Computed values

| Compound | Symmetry | System | Functional | Remark | Result |
|---|---|---|---|---|---|
| freestanding (100)-oriented tetragonal HfO2 (P42/nmc) thin film with a thickness of 8 cation layers | - | indexed on a 3.6 × 3.6 × 5.2 Å cell, with 1 H2O taken up on each face per 37 Å² cell | r2SCAN+rVV10 | not checked against measurements; it may have no barrier to the lower form; sensitive to the arrangement of H; only metastable | cation Bader charge averaged over cation layer 7 (layer 1 at the face with the higher vacuum level) 2.67 e; cation Bader charge averaged over cation layer 8 (layer 1 at the face with the higher vacuum level) 2.62 e |
| CO on fluorinated α-Al2O3(0001) with 15.3 bridging F/nm² | - | coverage 0.73 per nm², intact | r2SCAN+rVV10 | not checked against measurements | energy of adsorption, negative when adsorption is favorable -0.11 eV |
| SiO2(101) (α-cristobalite, 4.9 single silanols/nm²) | - | band of the bend of CH bonded to two C and Ru (mixed with the C-C stretch of CH bonded to two C and Ru; the 3rd highest in wavenumber of 5 such; 2 modes per cell) at the reacting site after the step O-H* + Ru(EtCp)(dmpd) → O-Ru(EtCp)* + Hdmpd (dmpd = 2,4-dimethylpentadienyl), 1.6 nm² cell | r2SCAN+rVV10 | such values missed their lab check in r2SCAN+rVV10; the product may have lower forms | intensity-weighted mean harmonic frequency 1214 cm-1 |
| diamond cubic Si | Fd-3m | As on Si's site next to Ge on Si's site, charge +1, atom: Ge with 3 Si at 2.39 to 2.40 Å and 1 As at 2.48 Å, part of the defect | PBEsol ΔSCF on r2SCAN geometries | such values missed their lab check; one k-point can split like atoms by about 0.3 eV | Ge 2p binding energy minus that of germanium substituting for silicon in charge state 0 0.66 eV |
| BH2Cl_ads on rhodium (111) | - | - | rev-vdW-DF2 | this method missed its lab check on binding energies; some starts fell apart, so it may be short-lived | ΔG_ads (harmonic approximation, 200 °C, 10 Pa) -1.11 eV; ΔG_ads (harmonic approximation, 300 °C, 10 Pa) -0.85 eV; ΔG_ads (harmonic approximation, 400 °C, 10 Pa) -0.61 eV |
| a-In2O3 | - | In atom (bonded to 6 O at 2.11 to 2.37 Å) (the higher in coupling of 2 such), defect-free, quenched sample 3 | r2SCAN with semicore states | such values missed their lab check, which had only other elements; a learned potential made the glass | C_Q (e²qQ/h) of ¹¹⁵In 127 MHz |
| gas-phase reaction GaMe2(nPr) → GaHMe2 + propene | - | - | transition-state theory on CCSD(T)//PBE0-D3(BJ) | not checked against measurements | log10 of the HPL rate constant k∞ in s⁻¹ at 200 °C -3.1; log10 of the HPL rate constant k∞ in s⁻¹ at 300 °C -0.3; log10 of the HPL rate constant k∞ in s⁻¹ at 400 °C 1.7 |
| elementary step SiCl2SiCl3(ad) → SiCl3(ad) + SiCl2(ad) on TiSi(210) terminated by Si atoms (axis order b < c < a) | - | - | r2SCAN+rVV10//rev-vdW-DF2 | the same calculation in rev-vdW-DF2 missed its lab check; an earlier saddle may be higher | reaction barrier measured from the adsorbed reactant 0.63 eV |
| gaseous Si(OMe)3(OAc)⁻ | - | doublet, anion of: (acetato)trimethoxysilane | ωB97X-D3(BJ) | the ion is at best metastable | zero-point energy 4.898 eV |
| a-Si3N4 with an areal density of 4.3 per nm² for NH2 and 4.3 per nm² for NH | - | reaction [C4H10O3Si]H* + MoO2Cl2 → [C4H10O3Si]MoO2Cl* + HCl at a full inhibitor layer of butyltrihydroxysilane (bound by Si(nBu)(OH)3 + NH2* → SiC4H11O3* + NH3; 3.4 per nm²), 1.16 nm² cell | optB88-vdW//r2SCAN+rVV10 | not checked against measurements; its edge-sharing tetrahedra may be unusually reactive; one patch of a glass that a learned potential made; the separated products may be too high; the slab has a lower form | ΔE, separated reactants → separated products 0.01 eV |
| clean bixbyite Sc2O3(111) | - | reaction Sc* + 3 HCOOH(g) → Sc vacancy holding 3 H + Sc(HCOO)3(g) at a top Sc atom (originally bonded to 5 O), 1.67 nm² cell | r2SCAN+rVV10 | this method missed its lab check on which materials etch; the last uptake includes an O atom's return to its site | net reaction energy per atom removed -0.61 eV |
| fcc Ir Σ5 (210)[001] symmetric tilt grain boundary with Si segregant | - | substituting for Ir, 3.03 solute atoms per nm² | r2SCAN + Landauer transport | this method missed its lab check on pure metals' clean boundaries; may not be converged | increase in resistance-area product over the clean boundary 0.287 fΩ m²; RA 0.742 fΩ m²; average reflection probability R 60.3 %; Landauer–Büttiker conductance per unit area 0.8127 ×10¹⁵ S/m² |